Computed values

r2SCAN+rVV10 run on Ca-Cd-Bi compound Ca₂CdBi₂ (Pm), no spin finished: calculated density = 6.61 g/cm³, atomisation energy per atom = 2.96 eV/atom
r2SCAN+rVV10 run on Sr2B6O11 (P-1) finished: calculated density = 2.86 g/cm³, energy relative to competing phases = 128 meV atom⁻¹, atomisation energy per atom = 6.59 eV/atom
r2SCAN meta-GGA run on Sn3WO6 (P21/m) finished: calculated density = 5.98 g/cm³, energy relative to competing phases = 70 meV atom⁻¹, atomisation energy per atom = 5.19 eV/atom
r2SCAN meta-GGA run on Hf5Al3N (P63/mcm) finished: calculated density = 10.33 g/cm³, energy relative to competing phases = 50 meV atom⁻¹, atomisation energy per atom = 6.01 eV/atom, total DOS at the Fermi energy = 0.56 per eV per atom
r2SCAN+rVV10 run on Cs2CdSiO4 (C2221) finished: calculated density = 5.51 g/cm³, energy relative to competing phases = -8 meV atom⁻¹, atomisation energy per atom = 4.64 eV/atom
r2SCAN+rVV10 run on Au₃NbTe₃Se (R3m) finished: calculated density = 8.16 g/cm³, atomisation energy per atom = 3.82 eV/atom
r2SCAN+rVV10 run on InIr₂S₄ (indium iridium sulfide) (Fd-3m) finished: calculated density = 7.53 g/cm³, energy relative to competing phases = 96 meV atom⁻¹, atomisation energy per atom = 4.76 eV/atom, total DOS at the Fermi energy = 0.29 per eV per atom
r2SCAN meta-GGA run on Li₁₈BeCl₂₀ (lithium beryllium chloride) (P-42m) finished: calculated density = 1.74 g/cm³, energy relative to competing phases = 8 meV atom⁻¹, atomisation energy per atom = 3.52 eV/atom
r2SCAN meta-GGA run on Sm₂Zn(SO₄)₂(TeO₃)₂ (P-1) finished: calculated density = 5.10 g/cm³, energy relative to competing phases = -22 meV atom⁻¹
r2SCAN+U run on Fe₂AlSb₃O₁₂ (Cmmm) finished: calculated density = 5.93 g/cm³
r2SCAN meta-GGA run on TbInF₄ (terbium indium fluoride) (P3m1) finished: calculated density = 5.73 g/cm³, energy relative to competing phases = 129 meV atom⁻¹
r2SCAN meta-GGA run on Ni₅Ge₃ (nickel germanide) (C2/c) finished: calculated density = 8.77 g/cm³, energy relative to competing phases = -3 meV atom⁻¹, atomisation energy per atom = 4.63 eV/atom, total DOS at the Fermi energy = 0.56 per eV per atom